compound	theory	remark	single-path rate of adatom descent at the step via the hopping mechanism at 25 °C [s⁻¹]	single-path rate of adatom descent at the step via the hopping mechanism at 100 °C [s⁻¹]	single-path rate of adatom descent at the step via the hopping mechanism at 250 °C [s⁻¹]	single-path rate of adatom descent at the step via the hopping mechanism at 400 °C [s⁻¹]
single ruthenium adatom at a B step with a triangular microfacet on Ru(0001), with In in every third edge site	transition-state theory on RPBE with PBEsol's prefactor	the same calculation in r2SCAN+rVV10 missed its lab check on barriers; the adatom is metastable, as it's lower once it enters or rearranges the surface; functionals disagree on its spin; the added element's arrangement is assumed	1.3	380	260000	9.6e+06
single Cu adatom at a B-type step on Cu(111) with Mn in every other edge site	transition-state theory on r2SCAN+rVV10 with PBEsol's prefactor	this method missed its lab check on barriers; the added element's arrangement is assumed	12	2200	860000	2.4e+07
a single Rh adatom at a close-packed step of Rh(100)	transition-state theory on PBEsol	the same calculation in r2SCAN+rVV10 missed its lab check on barriers	7.1e-13	6.3e-08	0.028	37
single Cu adatom at a close-packed step of fcc Co(100)	transition-state theory on RPBE	the same calculation in r2SCAN+rVV10 missed its lab check on barriers	180	20000	4.4e+06	8.6e+07
a single Ir adatom at a B step (with a triangular microfacet), with Ge in every second site of its edge, of Ir(111)	transition-state theory on RPBE with r2SCAN+rVV10's prefactor	the same calculation in r2SCAN+rVV10 missed its lab check on barriers; the adatom is metastable, as it's lower once it enters or rearranges the surface; the added element's arrangement is assumed	100	12000	2.8e+06	5.8e+07
a single Mo adatom at a close-packed step, with Si in every second site of its edge, of Mo(110)	transition-state theory on RPBE with r2SCAN+rVV10's prefactor	the same calculation in r2SCAN+rVV10 missed its lab check on barriers; the adatom is metastable, as it's lower once it enters or rearranges the surface; the added element's arrangement is assumed	2.7e-14	4.9e-09	0.0049	10
W monomer at a step with a close-packed edge row on W(110)	transition-state theory on PBEsol with r2SCAN+rVV10's prefactor	the same calculation in r2SCAN+rVV10 missed its lab check on barriers	2.6e-26	1.2e-18	6.3e-10	4.4e-05
a single Rh adatom at a close-packed step of Ta(110)	transition-state theory on RPBE with PBEsol's prefactor	the same calculation in r2SCAN+rVV10 missed its lab check on barriers	1.7e-12	1.1e-07	0.035	39
single Pd adatom at an A-type step on Pd(111)	transition-state theory on r2SCAN+rVV10 with PBEsol's prefactor	this method missed its lab check on barriers; the slab's magnetism may be an artefact	5.6	1200	530000	1.5e+07
a single Cu adatom at a close-packed step of Al(100)	transition-state theory on PBEsol with r2SCAN+rVV10's prefactor	the same calculation in r2SCAN+rVV10 missed its lab check on barriers	8.4e-08	0.00079	27	8700
a single Ru adatom at an A step (with a square microfacet) of Ni(111)	transition-state theory on RPBE	the same calculation in r2SCAN+rVV10 missed its lab check on barriers	3.7	800	370000	1.1e+07